Computed values

Formula, Space group, Theory, Result
hexagonal MoRu3, P-6m2, r2SCAN, "signed spin polarisation of the current (majority +, minority −) 0.00 %; smallest principal plasma frequency 6.34 eV; maximum directional plasma frequency ω_p,max 7.35 eV; ρ_0λ 5.6 10⁻¹⁶ Ω m²; resistivity times electron mean free path along the axis where the product is smallest 5.2 10⁻¹⁶ Ω m²; highest ρλ among the transport axes 6.9 10⁻¹⁶ Ω m²"
rhombohedral LiZrS2, R-3m, r2SCAN+rVV10, "signed spin polarisation of the current (majority +, minority −) 0.00 %; rms electron velocity at the Fermi level 6.05 10⁵ m/s; smallest principal plasma frequency 1.79 eV; ρ_0λ 16.2 10⁻¹⁶ Ω m²; resistivity times electron mean free path along the axis where the product is smallest 11.5 10⁻¹⁶ Ω m²; highest ρλ among the transport axes 89.5 10⁻¹⁶ Ω m²"
tetragonal Ti4Ir3, I4/mmm, r2SCAN, "signed spin polarisation of the current (majority +, minority −) -4 %; smallest principal plasma frequency 2.62 eV; maximum directional plasma frequency ω_p,max 3.54 eV; ρ_0λ 15.6 10⁻¹⁶ Ω m²; resistivity times electron mean free path along the axis where the product is smallest 13.3 10⁻¹⁶ Ω m²; highest ρλ among the transport axes 23.8 10⁻¹⁶ Ω m²"
trigonal Ir2In3, P-3m1, r2SCAN, "signed spin polarisation of the current (majority +, minority −) 0.00 %; smallest principal plasma frequency 4.14 eV; maximum directional plasma frequency ω_p,max 5.90 eV; ρ_0λ 10.8 10⁻¹⁶ Ω m²; resistivity times electron mean free path along the axis where the product is smallest 9.1 10⁻¹⁶ Ω m²; highest ρλ among the transport axes 17.5 10⁻¹⁶ Ω m²"
NiSi2, Fm-3m, r2SCAN, "signed spin polarisation of the current (majority +, minority −) 0.00 %; smallest principal plasma frequency 5.46 eV; maximum directional plasma frequency ω_p,max 5.46 eV; ρ_0λ 13.6 10⁻¹⁶ Ω m²; resistivity times electron mean free path along the axis where the product is smallest 13.6 10⁻¹⁶ Ω m²; highest ρλ among the transport axes 13.6 10⁻¹⁶ Ω m²"
Nb3S2, I4/mmm, r2SCAN+rVV10, "signed spin polarisation of the current (majority +, minority −) 0.00 %; rms electron velocity at the Fermi level 5.53 10⁵ m/s; smallest principal plasma frequency 2.43 eV; ρ_0λ 14.2 10⁻¹⁶ Ω m²; resistivity times electron mean free path along the axis where the product is smallest 10.6 10⁻¹⁶ Ω m²; highest ρλ among the transport axes 43.0 10⁻¹⁶ Ω m²"
hexagonal Pd2AsSe, P-6m2, r2SCAN+rVV10, "signed spin polarisation of the current (majority +, minority −) 0.00 %; rms electron velocity at the Fermi level 5.83 10⁵ m/s; smallest principal plasma frequency 5.40 eV; ρ_0λ 10.1 10⁻¹⁶ Ω m²; resistivity times electron mean free path along the axis where the product is smallest 9.1 10⁻¹⁶ Ω m²; highest ρλ among the transport axes 10.8 10⁻¹⁶ Ω m²"
Nb2C, Pnma, r2SCAN, "signed spin polarisation of the current (majority +, minority −) 0.00 %; smallest principal plasma frequency 2.10 eV; maximum directional plasma frequency ω_p,max 2.54 eV; ρ_0λ 39.1 10⁻¹⁶ Ω m²; resistivity times electron mean free path along the axis where the product is smallest 31.8 10⁻¹⁶ Ω m²; highest ρλ among the transport axes 44.5 10⁻¹⁶ Ω m²"
trigonal Co2Ga3, P-3m1, r2SCAN, "signed spin polarisation of the current (majority +, minority −) 43 %; smallest principal plasma frequency 4.10 eV; maximum directional plasma frequency ω_p,max 5.04 eV; ρ_0λ 11.0 10⁻¹⁶ Ω m²; resistivity times electron mean free path along the axis where the product is smallest 9.6 10⁻¹⁶ Ω m²; highest ρλ among the transport axes 15.3 10⁻¹⁶ Ω m²"
orthorhombic Ti4CN, Imma, r2SCAN, "signed spin polarisation of the current (majority +, minority −) 34 %; smallest principal plasma frequency 2.74 eV; maximum directional plasma frequency ω_p,max 2.82 eV; ρ_0λ 19.2 10⁻¹⁶ Ω m²; resistivity times electron mean free path along the axis where the product is smallest 18.9 10⁻¹⁶ Ω m²; highest ρλ among the transport axes 19.8 10⁻¹⁶ Ω m²"
Sc10In3Te3, P-62m, r2SCAN+rVV10, "signed spin polarisation of the current (majority +, minority −) 0.00 %; rms electron velocity at the Fermi level 2.04 10⁵ m/s; smallest principal plasma frequency 1.26 eV; ρ_0λ 50.3 10⁻¹⁶ Ω m²; resistivity times electron mean free path along the axis where the product is smallest 33.6 10⁻¹⁶ Ω m²; highest ρλ among the transport axes 67.0 10⁻¹⁶ Ω m²"
La2CdN, Cmcm, r2SCAN, "signed spin polarisation of the current (majority +, minority −) 0.00 %; smallest principal plasma frequency 1.88 eV; maximum directional plasma frequency ω_p,max 3.64 eV; ρ_0λ 22.7 10⁻¹⁶ Ω m²; resistivity times electron mean free path along the axis where the product is smallest 16.8 10⁻¹⁶ Ω m²; highest ρλ among the transport axes 58.5 10⁻¹⁶ Ω m²"
orthorhombic Ta5Ga2As, Fmmm, r2SCAN+rVV10, "signed spin polarisation of the current (majority +, minority −) 0.00 %; rms electron velocity at the Fermi level 3.07 10⁵ m/s; smallest principal plasma frequency 2.24 eV; ρ_0λ 19.7 10⁻¹⁶ Ω m²; resistivity times electron mean free path along the axis where the product is smallest 15.6 10⁻¹⁶ Ω m²; highest ρλ among the transport axes 28.9 10⁻¹⁶ Ω m²"
orthorhombic NaBa3In, Cmcm, r2SCAN+rVV10, "signed spin polarisation of the current (majority +, minority −) 0.00 %; rms electron velocity at the Fermi level 2.16 10⁵ m/s; smallest principal plasma frequency 0.60 eV; ρ_0λ 63.5 10⁻¹⁶ Ω m²; resistivity times electron mean free path along the axis where the product is smallest 45.4 10⁻¹⁶ Ω m²; highest ρλ among the transport axes 251.4 10⁻¹⁶ Ω m²"
tetragonal CoGa3, P4_2/mnm, r2SCAN, "signed spin polarisation of the current (majority +, minority −) 0.00 %; smallest principal plasma frequency 2.50 eV; maximum directional plasma frequency ω_p,max 2.60 eV; ρ_0λ 34.4 10⁻¹⁶ Ω m²; resistivity times electron mean free path along the axis where the product is smallest 31.2 10⁻¹⁶ Ω m²; highest ρλ among the transport axes 36.3 10⁻¹⁶ Ω m²"
monoclinic Li6Au3In, P2_1/m, r2SCAN, "signed spin polarisation of the current (majority +, minority −) 0.00 %; smallest principal plasma frequency 2.83 eV; maximum directional plasma frequency ω_p,max 4.27 eV; ρ_0λ 22.6 10⁻¹⁶ Ω m²; resistivity times electron mean free path along the axis where the product is smallest 16.3 10⁻¹⁶ Ω m²; highest ρλ among the transport axes 32.8 10⁻¹⁶ Ω m²"
hexagonal Mg2RuSn, P6_3/mmc, r2SCAN, "signed spin polarisation of the current (majority +, minority −) 0.00 %; smallest principal plasma frequency 3.34 eV; maximum directional plasma frequency ω_p,max 4.94 eV; ρ_0λ 13.6 10⁻¹⁶ Ω m²; resistivity times electron mean free path along the axis where the product is smallest 12.2 10⁻¹⁶ Ω m²; highest ρλ among the transport axes 17.5 10⁻¹⁶ Ω m²"
trigonal Nb3C2, P-3m1, r2SCAN+rVV10, "signed spin polarisation of the current (majority +, minority −) 0.00 %; rms electron velocity at the Fermi level 4.17 10⁵ m/s; smallest principal plasma frequency 3.20 eV; ρ_0λ 12.3 10⁻¹⁶ Ω m²; resistivity times electron mean free path along the axis where the product is smallest 10.4 10⁻¹⁶ Ω m²; highest ρλ among the transport axes 19.1 10⁻¹⁶ Ω m²"
orthorhombic Pt5ZnAl2, Cmmm, r2SCAN, "signed spin polarisation of the current (majority +, minority −) 0.00 %; smallest principal plasma frequency 2.76 eV; maximum directional plasma frequency ω_p,max 3.58 eV; ρ_0λ 33.4 10⁻¹⁶ Ω m²; resistivity times electron mean free path along the axis where the product is smallest 26.9 10⁻¹⁶ Ω m²; highest ρλ among the transport axes 38.3 10⁻¹⁶ Ω m²"
LuNiAl2, Cmcm, r2SCAN, "signed spin polarisation of the current (majority +, minority −) 0.00 %; smallest principal plasma frequency 3.33 eV; maximum directional plasma frequency ω_p,max 5.09 eV; ρ_0λ 16.7 10⁻¹⁶ Ω m²; resistivity times electron mean free path along the axis where the product is smallest 11.6 10⁻¹⁶ Ω m²; highest ρλ among the transport axes 25.1 10⁻¹⁶ Ω m²"
trigonal V4AlSn, P3m1, r2SCAN, "signed spin polarisation of the current (majority +, minority −) 9 %; smallest principal plasma frequency 2.15 eV; maximum directional plasma frequency ω_p,max 3.06 eV; ρ_0λ 19.2 10⁻¹⁶ Ω m²; resistivity times electron mean free path along the axis where the product is smallest 16.5 10⁻¹⁶ Ω m²; highest ρλ among the transport axes 28.5 10⁻¹⁶ Ω m²"
CaPd4Si3, P21/m, r2SCAN, "signed spin polarisation of the current (majority +, minority −) 0.00 %; smallest principal plasma frequency 2.78 eV; maximum directional plasma frequency ω_p,max 4.74 eV; ρ_0λ 19.2 10⁻¹⁶ Ω m²; resistivity times electron mean free path along the axis where the product is smallest 11.9 10⁻¹⁶ Ω m²; highest ρλ among the transport axes 30.8 10⁻¹⁶ Ω m²"
ZrIrGe, Pnma, r2SCAN, "signed spin polarisation of the current (majority +, minority −) 0.00 %; smallest principal plasma frequency 2.54 eV; maximum directional plasma frequency ω_p,max 3.39 eV; ρ_0λ 18.9 10⁻¹⁶ Ω m²; resistivity times electron mean free path along the axis where the product is smallest 15.2 10⁻¹⁶ Ω m²; highest ρλ among the transport axes 24.7 10⁻¹⁶ Ω m²"
TlTi3Te6, P-3m1, r2SCAN, "signed spin polarisation of the current (majority +, minority −) 0.00 %; smallest principal plasma frequency 0.52 eV; maximum directional plasma frequency ω_p,max 2.99 eV; ρ_0λ 31.6 10⁻¹⁶ Ω m²; resistivity times electron mean free path along the axis where the product is smallest 21.5 10⁻¹⁶ Ω m²; highest ρλ among the transport axes 555.2 10⁻¹⁶ Ω m²"
monoclinic Na6Ba2Mg, C2/m, r2SCAN, "signed spin polarisation of the current (majority +, minority −) 0.00 %; smallest principal plasma frequency 2.34 eV; maximum directional plasma frequency ω_p,max 2.52 eV; ρ_0λ 39.5 10⁻¹⁶ Ω m²; resistivity times electron mean free path along the axis where the product is smallest 37.0 10⁻¹⁶ Ω m²; highest ρλ among the transport axes 42.0 10⁻¹⁶ Ω m²"
orthorhombic Sc2SiSe, Cmcm, r2SCAN, "signed spin polarisation of the current (majority +, minority −) 0.00 %; smallest principal plasma frequency 2.09 eV; maximum directional plasma frequency ω_p,max 3.75 eV; ρ_0λ 21.8 10⁻¹⁶ Ω m²; resistivity times electron mean free path along the axis where the product is smallest 14.0 10⁻¹⁶ Ω m²; highest ρλ among the transport axes 42.9 10⁻¹⁶ Ω m²"
rhombohedral Zr3NbC4, R-3m, r2SCAN, "signed spin polarisation of the current (majority +, minority −) 0.00 %; smallest principal plasma frequency 3.84 eV; maximum directional plasma frequency ω_p,max 4.21 eV; ρ_0λ 17.2 10⁻¹⁶ Ω m²; resistivity times electron mean free path along the axis where the product is smallest 16.3 10⁻¹⁶ Ω m²; highest ρλ among the transport axes 19.3 10⁻¹⁶ Ω m²"
MoPt2-type VPt2, Immm, r2SCAN, "signed spin polarisation of the current (majority +, minority −) 0.00 %; smallest principal plasma frequency 3.11 eV; maximum directional plasma frequency ω_p,max 5.49 eV; ρ_0λ 14.2 10⁻¹⁶ Ω m²; resistivity times electron mean free path along the axis where the product is smallest 9.9 10⁻¹⁶ Ω m²; highest ρλ among the transport axes 22.1 10⁻¹⁶ Ω m²"
monoclinic Th4B2C4O, C2/m, r2SCAN, "signed spin polarisation of the current (majority +, minority −) 0.00 %; smallest principal plasma frequency 1.68 eV; maximum directional plasma frequency ω_p,max 2.37 eV; ρ_0λ 39.7 10⁻¹⁶ Ω m²; resistivity times electron mean free path along the axis where the product is smallest 33.1 10⁻¹⁶ Ω m²; highest ρλ among the transport axes 57.3 10⁻¹⁶ Ω m²"
BaTaS3, P63/mmc, r2SCAN, "signed spin polarisation of the current (majority +, minority −) 0.00 %; smallest principal plasma frequency 1.40 eV; maximum directional plasma frequency ω_p,max 3.81 eV; ρ_0λ 46.7 10⁻¹⁶ Ω m²; resistivity times electron mean free path along the axis where the product is smallest 24.6 10⁻¹⁶ Ω m²; highest ρλ among the transport axes 84.8 10⁻¹⁶ Ω m²"
epsilon-Au3In, -, r2SCAN, "signed spin polarisation of the current (majority +, minority −) 0.00 %; smallest principal plasma frequency 7.68 eV; maximum directional plasma frequency ω_p,max 8.86 eV; ρ_0λ 9.8 10⁻¹⁶ Ω m²; resistivity times electron mean free path along the axis where the product is smallest 8.5 10⁻¹⁶ Ω m²; highest ρλ among the transport axes 10.7 10⁻¹⁶ Ω m²"
tetragonal Mg3TaIr4, P4/mmm, r2SCAN, "signed spin polarisation of the current (majority +, minority −) 0.00 %; smallest principal plasma frequency 4.84 eV; maximum directional plasma frequency ω_p,max 5.85 eV; ρ_0λ 16.0 10⁻¹⁶ Ω m²; resistivity times electron mean free path along the axis where the product is smallest 12.5 10⁻¹⁶ Ω m²; highest ρλ among the transport axes 18.7 10⁻¹⁶ Ω m²"